Computed values

FeB-type YPt(001)
functional: PBEsol
surface energy γ: 1.4 J/m^2

Th₄Ru₃(110) (space group I4̄3d, cubic)
functional: r²SCAN
surface energy γ: 1.1 J/m^2

Cs₂AuN₃(112) (space group P4/mbm, tetragonal)
functional: r²SCAN+rVV10
surface energy γ: 0.3 J/m^2

Ca₂RhH₆(111) (space group Fm3̄m, cubic)
functional: r²SCAN
surface energy γ: 0.6 J/m^2

GaV₃O₉(100) (space group C2/c, monoclinic)
functional: r²SCAN
surface energy γ: 0.7 J/m^2

IrSiTe(111) (space group Fdd2, orthorhombic)
functional: r²SCAN+rVV10
remark: may be polar
surface energy γ: 1.3 J/m^2

IrPO₄(110) (space group Cmcm, orthorhombic)
functional: r²SCAN
surface energy γ: 1.7 J/m^2

thorium(IV) carbide(101̄0) (space group P6₃/mmc, hexagonal)
functional: r²SCAN
surface energy γ: 1.2 J/m^2

plumbous oxide(112) (space group I4₁/a, tetragonal)
functional: r²SCAN
surface energy γ: 0.3 J/m^2

B2 nickel monoaluminide(221) (space group Pm3̄m, cubic), non-spin-polarized
functional: r²SCAN
surface energy γ: 2.1 J/m^2

Bi2ZnO4 (space group P4/ncc), (100) surface
functional: r²SCAN
surface energy γ: 0.5 J/m^2

CuAu-ordered InGaSb₂(112) (space group P4̄m2, tetragonal)
functional: r²SCAN+rVV10
surface energy γ: 0.6 J/m^2

Y₇Rh₂Te₂(011) (space group Imm2, orthorhombic)
functional: r²SCAN
surface energy γ: 0.7 J/m^2

Ba₃CoO₅(112) (space group P4/ncc, tetragonal)
functional: r²SCAN+rVV10
surface energy γ: 1.0 J/m^2

hexagonal close-packed xenon(112̄0)
functional: r²SCAN+rVV10
surface energy γ: 0.1 J/m^2

Ca₂TbAu₂As₂(0001) (space group R3̄m, rhombohedral)
functional: r²SCAN
surface energy γ: 0.4 J/m^2

ZnIn₈Al₆SiP₁₆(102) (space group P4̄, tetragonal)
functional: r²SCAN+rVV10
surface energy γ: 1.2 J/m^2

Pd₃PbSn₅(103) (space group P4/nmm, tetragonal)
functional: r²SCAN
surface energy γ: 0.6 J/m^2

NbIrSi(110) (space group F4̄3m, cubic)
functional: r²SCAN
surface energy γ: 2.6 J/m^2

Y7Co6Al5 (space group Pmn21), (013) surface
functional: r²SCAN
surface energy γ: 1.2 J/m^2

silicon(IV) oxide(100) (space group Ibam, orthorhombic)
functional: r²SCAN
surface energy γ: 1.4 J/m^2
experimental value: SiO2 (phase not stated): mean surface energy = 0.307 J/m² (silica)

Ta2Si3N6 (space group R-3m), (0001) surface
functional: r²SCAN
surface energy γ: 0.1 J/m^2

Be₃B₂O₃N₂(112̄0) (space group R3m, rhombohedral)
functional: r²SCAN
surface energy γ: 1.8 J/m^2

Nb3Mo2Si3C (space group P63/mcm), (10-11) surface
functional: r²SCAN
surface energy γ: 2.4 J/m^2